DFT results

Q: What does GGA-PBE give for Ba2SrPbO in P4/mmm (+3.6% biaxial strain in the (001) plane)?
A: The average in-plane stress (tensile positive) is 1.859 GPa.